DFT results

the (010) orthorhombic HfZr2N3 surface (space group Immm) (9.1 Å film) was studied in DFT (PBEsol), where its surface formation energy equals 1.7 J m-2.

Within DFT (PBEsol), the (010) surface of ZrO2 (space group Pnma) (3.4 Å film) is found to have a surface formation energy of 1.0 J m-2. In experiments on ZrO2 (amorphous), the mean surface energy is 0.5 J/m² (surface in air, drop solution calorimetry).